Simulation summary

Task: estimate the HSE06 on r²SCAN+rVV10 geometries result for In-doped wurtzite AlN (25% of cations replaced), dopants in full columns along [0001] (mechanically free, Al₃₆In₁₂N₄₈ cell, homogeneous polarity inversion along the layered hexagonal pathway) (remark: not checked against measurements).
Answer: ΔE_sw (switching barrier) 360.9 meV per formula unit

Task: estimate the DFT (r2SCAN) result for the polar Pca2₁ phase of Hf₀.₅Zr₀.₅O₂ with 6.25 cat.% Y and compensating vacancies on 1.56% of O sites (ε = +2% (biaxial), (001) film, Hf₁₅Zr₁₅Y₂O₆₃ SQS supercell, uniform P reversal, spacer and polar layers trading places) (remark: not checked against measurements; probably an upper bound; the band's highest image may be no saddle).
Answer: ΔE_sw (switching barrier) 9.5 meV per formula unit

Q: What does DFT (r2SCAN) give for La,Ta-codoped polar orthorhombic ZrO₂ (Pca2₁) with 3.12% La and 3.12% Ta on the cation sites (zero external stress, single Zr₃₀LaTaO₆₄ SQS cell, lowest-lying free (unconstrained) switching path found, 32-f.u. cell) (remark: not checked against measurements)?
A: The ΔE_sw (switching barrier) is 30.7 meV per formula unit.

Task: estimate the DFT (r2SCAN) result for gadolinium-doped wurtzite AlN (33.3% of cation sites) (ε = -1% (biaxial), (0001) film, Al₃₂Gd₁₆N₄₈ SQS supercell, collective wurtzite-to-wurtzite inversion via the layered-hexagonal geometry) (remark: not checked against measurements).
Answer: ΔE_sw (switching barrier) 415.5 meV per formula unit and ΔE between final and initial polarization states, E_final − E_initial, with dopants kept on their original sites 3.6 meV per formula unit

Q: What does DFT (r2SCAN) give for charge-compensated Gd/Ti co-doped polar orthorhombic ZrO₂ (Pca2_1) with Gd on 12.5% and Ti on 6.25% of cation sites and vacancies on 3.12% of O sites (zero pressure, single Zr₂₆Gd₄Ti₂O₆₂ SQS realization, uniform (no nucleation or domain walls) switching via Pbcm with through-plane O displacement past the cations) (remark: not checked against measurements; the polar phase is strongly distorted)?
A: The ΔE_sw (switching barrier) is 134.1 meV per formula unit, the ΔE between final and initial polarization states, E_final − E_initial, with dopants kept on their original sites is 42.1 meV per formula unit and the P_s = ΔP/2 along the c axis is 70.2 μC/cm2.

Task: estimate the DFT (PBEsol) result for yttrium-doped wurtzite AlN (16.7% of cation sites) (ε = -3% (biaxial), (0001) film, Al₄₀Y₈N₄₈ SQS supercell, collective wurtzite-to-wurtzite inversion via the layered-hexagonal geometry) (remark: not checked against measurements).
Answer: ΔE_sw (switching barrier) 546.3 meV per formula unit and ΔE between final and initial polarization states, E_final − E_initial, with dopants kept on their original sites 7.1 meV per formula unit

Task: estimate the HSE06 on r²SCAN+rVV10 geometries result for polar orthorhombic Hf₀.₅Zr₀.₅O₂ with Ti substituting for 6.25% of the cations (ε = +2% (biaxial), (001) film, Hf₁₅Zr₁₅Ti₂O₆₄ SQS supercell, uniform P reversal, spacer and polar layers trading places) (remark: not checked against measurements; the path passes a structure below both polar states; may be too low, as this method's own top may lie elsewhere).
Answer: ΔE_sw (switching barrier) 0.6 meV per formula unit

Q: What does HSE06 on r²SCAN+rVV10 geometries give for yttrium-doped wurtzite GaN (8.33% of cation sites) (ε = +1% (biaxial), (0001) film, Ga₄₄Y₄N₄₈ SQS supercell, collective wurtzite-to-wurtzite inversion via the layered-hexagonal geometry) (remark: not checked against measurements)?
A: The ΔE_sw (switching barrier) is 463.0 meV per formula unit.

Q: What does DFT-LDA give for polar orthorhombic (Pca21) HfO2 with Gd on 6.25% of the cation sites, Ti on 3.12% of the cation sites and compensating vacancies on 1.56% of the O sites (stress-free, one quasi-random Hf29Gd2TiO63 cell, uniform polarization reversal with oxygen crossing the cation planes, through Pbcm) (remark: not checked against measurements)?
A: The ΔE_sw (switching barrier) is 151.4 meV per formula unit, the ΔE between final and initial polarization states, E_final − E_initial, with dopants kept on their original sites is 7.2 meV per formula unit and the P_s = ΔP/2 along the c axis is 67.7 μC/cm2.

Q: What does r²SCAN+rVV10 give for the polar Pca2₁ phase of HfO₂ with 6.25 cat.% Sm and compensating vacancies on 1.56% of O sites (σ = 0, Hf₃₀Sm₂O₆₃ SQS (one configuration), homogeneous P reversal through P4_2/nmc) (remark: not checked against measurements; the tetragonal structure is distorted)?
A: The ΔE_sw (switching barrier) is 72.3 meV per formula unit, the ΔE between final and initial polarization states, E_final − E_initial, with dopants kept on their original sites is 29.6 meV per formula unit and the P_s = ΔP/2 along the c axis is 48.8 μC/cm2.

Task: estimate the HSE06 on r²SCAN+rVV10 geometries result for Ca-Ta co-doped wurtzite AlN with 8.33% Ca and 4.17% Ta on the cation sites (zero external stress, single Al₄₂Ca₄Ta₂N₄₈ SQS cell, lowest-lying free (unconstrained) switching path found, 48-f.u. cell) (remark: not checked against measurements).
Answer: ΔE_sw (switching barrier) 67.0 meV per formula unit

Task: estimate the HSE06 on r²SCAN+rVV10 geometries result for Ca-Ta co-doped wurtzite GaN with 4.17% Ca and 2.08% Ta on the cation sites (zero external stress, single Ga₄₅Ca₂TaN₄₈ SQS cell, lowest-lying free (unconstrained) switching path found, 48-f.u. cell) (remark: not checked against measurements).
Answer: ΔE_sw (switching barrier) 102.6 meV per formula unit

Task: estimate the HSE06 on r²SCAN+rVV10 geometries result for Mg-Si co-doped wurtzite GaN with 8.33% Mg and 8.33% Si on the cation sites (zero external stress, single Ga₄₀Mg₄Si₄N₄₈ SQS cell, lowest-lying free (unconstrained) switching path found, 48-f.u. cell) (remark: not checked against measurements).
Answer: ΔE_sw (switching barrier) 97.7 meV per formula unit

Task: estimate the DFT (PBEsol) result for wurtzite AlN with Sc on 8.33% of the cation sites ((0001) film at +1% biaxial strain, one quasi-random Al44Sc4N48 cell, uniform polarization reversal through the layered hexagonal structure) (remark: not checked against measurements).
Answer: ΔE_sw (switching barrier) 266.1 meV per formula unit and ΔE between final and initial polarization states, E_final − E_initial, with dopants kept on their original sites 0.0 meV per formula unit

Q: What does DFT (r2SCAN) give for boron-doped wurtzite AlN (16.7% of cation sites) (ε = +1% (biaxial), (0001) film, Al₄₀B₈N₄₈ SQS supercell, collective wurtzite-to-wurtzite inversion via the layered-hexagonal geometry) (remark: not checked against measurements)?
A: The ΔE_sw (switching barrier) is 324.2 meV per formula unit and the ΔE between final and initial polarization states, E_final − E_initial, with dopants kept on their original sites is 1.6 meV per formula unit.

Task: estimate the DFT (PBEsol) result for polar orthorhombic ZrO₂ with Sn substituting for 25% of the cations (σ = 0, Zr₂₄Sn₈O₆₄ SQS (one configuration), homogeneous P reversal through P4_2/nmc) (remark: not checked against measurements).
Answer: ΔE_sw (switching barrier) 31.6 meV per formula unit, ΔE between final and initial polarization states, E_final − E_initial, with dopants kept on their original sites -1.1 meV per formula unit and P_s = ΔP/2 along the c axis 41.1 μC/cm2

Task: estimate the DFT (PBEsol) result for Zn-Zr co-doped wurtzite GaN with 12.5% Zn and 12.5% Zr on the cation sites (no applied stress, one quasirandom Ga₃₆Zn₆Zr₆N₄₈ supercell, single-domain homogeneous reversal by way of the h-BN-type structure) (remark: not checked against measurements).
Answer: ΔE_sw (switching barrier) 291.9 meV per formula unit, ΔE between final and initial polarization states, E_final − E_initial, with dopants kept on their original sites -4.0 meV per formula unit and P_s = ΔP/2 along the c axis 123.3 μC/cm2

Q: What does HSE06 on r²SCAN+rVV10 geometries give for gallium-doped wurtzite Al₀.₈₃Sc₀.₁₇N (8.33% of cation sites) (zero external stress, single Al₃₆Sc₈Ga₄N₄₈ SQS cell, lowest-lying free (unconstrained) switching path found, 48-f.u. cell) (remark: not checked against measurements)?
A: The ΔE_sw (switching barrier) is 74.9 meV per formula unit.

Task: estimate the DFT (r2SCAN) result for polar orthorhombic (Pca21) Hf0.5Zr0.5O2 with S on 3.12% of the anion sites (stress-free cell, one SQS of composition Hf₁₆Zr₁₆O₆₂S₂, uniform +P to -P reversal, polar ↔ spacer layers) (remark: not checked against measurements).
Answer: ΔE_sw (switching barrier) 69.3 meV per formula unit, ΔE between final and initial polarization states, E_final − E_initial, with dopants kept on their original sites 35.9 meV per formula unit and P_s = ΔP/2 along the c axis 52.7 μC/cm2

Q: What does DFT (r2SCAN) give for wurtzite Al0.75Sc0.25N with Ga on 16.7% of the cation sites ((0001) film at +2% biaxial strain, one quasi-random Al28Sc12Ga8N48 cell, lowest unconstrained path found for polarization reversal in 48 formula units) (remark: not checked against measurements)?
A: The ΔE_sw (switching barrier) is 62.4 meV per formula unit.

Task: estimate the DFT (PBEsol) result for wurtzite AlN with Sc on 16.7% of the cation sites ((0001) film at +3% biaxial strain, one quasi-random Al40Sc8N48 cell, lowest unconstrained path found for polarization reversal in 48 formula units) (remark: not checked against measurements).
Answer: ΔE_sw (switching barrier) 56.1 meV per formula unit

Task: estimate the HSE06 on r²SCAN+rVV10 geometries result for wurtzite GaN with Y on 33.3% of the cation sites ((0001) film at 0% biaxial strain, one quasi-random Ga32Y16N48 cell, lowest unconstrained path found for polarization reversal in 48 formula units) (remark: not checked against measurements).
Answer: ΔE_sw (switching barrier) 42.9 meV per formula unit

Q: What does DFT (PBEsol) give for w-Al₀.₇₅Sc₀.₂₅N with 12.5% Ge and 4.17% compensating vacancies on the cation sublattice (zero external stress, single Al₂₈Sc₁₂Ge₆N₄₈ SQS cell, lowest-lying free (unconstrained) switching path found, 48-f.u. cell) (remark: not checked against measurements)?
A: The ΔE_sw (switching barrier) is 57.9 meV per formula unit.

Q: What does DFT-LDA give for polar orthorhombic (space group No. 29) HfO₂ with Si on 3.12% of cation sites and uncompensated V_O on 1.56% of the O sublattice (stress-free cell, one SQS of composition Hf₃₁SiO₆₃, uniform +P to -P reversal, polar ↔ spacer layers) (remark: not checked against measurements; the band's highest image may be no saddle; another path to the same state is lower)?
A: The ΔE_sw (switching barrier) is 130.8 meV per formula unit.